Crystal	Symmetry	System	Functional	Remark	Result
(001) W2MoSi6 surface	C222, No. 21	19.8 Å film	r2SCAN	-	mean distance to the nearest neighbour 2.519 Å; distance between the film's outermost nuclei 17.71 Å; shortest distance between two atoms 2.434 Å
iron diantimonide (FeSb2)	Pnnm, No. 58	(001) facet, 6.2 Å film	PBEsol	doubtful	mean distance to the nearest neighbour 2.439 Å; distance between the film's outermost nuclei 4.521 Å; shortest distance between two atoms 2.418 Å
(11-20) RbLuSe2 surface	R-3m, No. 166	4.2 Å film	PBE	-	mean distance to the nearest neighbour 2.897 Å; distance between the film's outermost nuclei 2.657 Å; shortest distance between two atoms 2.683 Å
(11-20) PbHgS2 surface	R3m, No. 160	8.2 Å film	r2SCAN	-	mean distance to the nearest neighbour 2.554 Å; distance between the film's outermost nuclei 6.512 Å; shortest distance between two atoms 2.403 Å
(001) α-PbO2-type tin dioxide surface	-	7.9 Å film	r2SCAN	-	mean distance to the nearest neighbour 2.018 Å; distance between the film's outermost nuclei 7.070 Å; shortest distance between two atoms 1.973 Å
zirconium diarsenide (ZrAs2)	Pnma, No. 62	(001) facet, 18.2 Å film	PBE	-	mean distance to the nearest neighbour 2.696 Å; distance between the film's outermost nuclei 16.94 Å; shortest distance between two atoms 2.592 Å
(001) TiNbN2 surface	I4_1/amd, No. 141	8.6 Å film	PBEsol	-	mean distance to the nearest neighbour 2.107 Å; distance between the film's outermost nuclei 6.778 Å; shortest distance between two atoms 2.030 Å
MoReSe4	Cm, No. 8	freestanding sheet, 2 layers	PBE+D3(BJ)	-	mean distance to the nearest neighbour 2.514 Å; height between the outermost atoms 10.00 Å; mean spacing of the layers 6.425 Å
rubidium oxide (Rb2O)	R-3m, No. 166	(10-11) facet, 18.2 Å film	PBE	-	mean distance to the nearest neighbour 2.744 Å; distance between the film's outermost nuclei 16.87 Å; shortest distance between two atoms 2.669 Å
L10 NiFe	P4/mmm	(110) surface, 8.9 Å film	PBE	-	mean distance to the nearest neighbour 2.479 Å; distance between the film's outermost nuclei 7.067 Å; shortest distance between two atoms 2.462 Å
(100) ordered Hf0.5Ti0.5O2 surface	C2/m, No. 12	10.3 Å film	PBE	-	mean distance to the nearest neighbour 1.947 Å; distance between the film's outermost nuclei 8.605 Å; shortest distance between two atoms 1.864 Å
(11-20) AgHf2N3 surface	R-3m, No. 166	6.5 Å film	PBEsol	-	mean distance to the nearest neighbour 2.023 Å; distance between the film's outermost nuclei 5.082 Å; shortest distance between two atoms 1.979 Å
(010) Li2Au3Sn surface	C2/m, No. 12	6.3 Å film	PBE	-	mean distance to the nearest neighbour 2.747 Å; distance between the film's outermost nuclei 4.498 Å; shortest distance between two atoms 2.699 Å
(100) alpha-TiPt surface	-	11.6 Å film	PBE	-	mean distance to the nearest neighbour 2.699 Å; distance between the film's outermost nuclei 9.273 Å; shortest distance between two atoms 2.652 Å
(100) PtNiSi2 surface	Pmn2_1, No. 31	3.5 Å film	PBEsol	-	mean distance to the nearest neighbour 2.357 Å; distance between the film's outermost nuclei 2.608 Å; shortest distance between two atoms 2.357 Å
(100) NiAgIn4 surface	I422, No. 97	13.3 Å film	PBEsol	-	mean distance to the nearest neighbour 2.683 Å; distance between the film's outermost nuclei 12.03 Å; shortest distance between two atoms 2.582 Å
(001) Cu4TiS4 surface	I-42m, No. 121	10.5 Å film	PBEsol	-	mean distance to the nearest neighbour 2.277 Å; distance between the film's outermost nuclei 8.001 Å; shortest distance between two atoms 2.262 Å
(001) IrCoSi2 surface	P2_1, No. 4	9.2 Å film	PBEsol	-	mean distance to the nearest neighbour 2.340 Å; distance between the film's outermost nuclei 7.494 Å; shortest distance between two atoms 2.281 Å
(100) rutile iridium oxide surface	-	4.5 Å film	PBE	-	mean distance to the nearest neighbour 1.958 Å; distance between the film's outermost nuclei 4.092 Å; shortest distance between two atoms 1.957 Å
rhodium germanide (RhGe)	Pnma, No. 62	(001) facet, 9.7 Å film	PBEsol	-	mean distance to the nearest neighbour 2.440 Å; distance between the film's outermost nuclei 8.569 Å; shortest distance between two atoms 2.431 Å
ordered SiAs0.5P0.5	Cm, No. 8	freestanding sheet, 1 layer	PBE+D3(BJ)	-	mean distance to the nearest neighbour 2.304 Å; height between the outermost atoms 4.776 Å; lattice constant a 3.589 Å; lattice constant b 20.71 Å
(0001) CrSi2-type tantalum digermanide surface	-	6.7 Å film	PBEsol	-	mean distance to the nearest neighbour 2.657 Å; distance between the film's outermost nuclei 4.807 Å; shortest distance between two atoms 2.571 Å
Ge2Sb2Se5	P-3m1	sheet, 2 layers	rev-vdW-DF2	-	mean distance to the nearest neighbour 2.808 Å; height between the outermost atoms 29.44 Å; mean spacing of the layers 16.05 Å
corundum-type In2O3	R-3c	(0001) surface, 4.9 Å film	PBEsol	-	mean distance to the nearest neighbour 2.024 Å; distance between the film's outermost nuclei 3.118 Å; shortest distance between two atoms 1.991 Å
(001) rock-salt cesium chloride surface	Fm-3m, No. 225	3.4 Å film	PBEsol	-	mean distance to the nearest neighbour 3.450 Å; distance between the film's outermost nuclei 0.000 Å; shortest distance between two atoms 3.450 Å
Pd2Pt2Br7Cl	-	freestanding sheet	PBEsol	-	mean distance to the nearest neighbour 2.391 Å; height between the outermost atoms 5.393 Å; lattice constant a 6.523 Å; lattice constant b 8.417 Å; mean distance from Cl to its 2 nearest neighbours 2.310 Å; mean distance from Br to its 2 nearest neighbours 2.425 Å
technetium (Tc)	-	(0001) surface slab, about 9 Å thick, with W for the outermost Tc	PBE	-	mean distance to the nearest neighbour 2.699 Å; height between the outermost atoms 6.797 Å; distance from a replaced site to the nearest atom of the rest of the film 2.827 Å
(100) Li3AgCl3Br surface	I4mm, No. 107	5.2 Å film	PBE	-	mean distance to the nearest neighbour 2.434 Å; distance between the film's outermost nuclei 3.050 Å; shortest distance between two atoms 2.344 Å
Fe	-	(110) film, about 10 Å thick, with Co for the outermost Fe	PBE	-	mean distance to the nearest neighbour 2.421 Å; height between the outermost atoms 8.023 Å; distance from a replaced site to the nearest atom of the rest of the film 2.414 Å
niobium pentoxide (Nb2O5)	P2_1/m, No. 11	freestanding sheet, 2 layers	PBE+D3(BJ)	-	mean distance to the nearest neighbour 1.841 Å; height between the outermost atoms 14.71 Å; mean spacing of the layers 7.106 Å
(110) AuInSn surface	C2/m, No. 12	10.7 Å film	PBE	-	mean distance to the nearest neighbour 2.801 Å; distance between the film's outermost nuclei 9.685 Å; shortest distance between two atoms 2.776 Å
(0001) YGa3 surface	P6_3/mmc, No. 194	4.5 Å film	PBEsol	-	mean distance to the nearest neighbour 2.702 Å; distance between the film's outermost nuclei 2.378 Å; shortest distance between two atoms 2.645 Å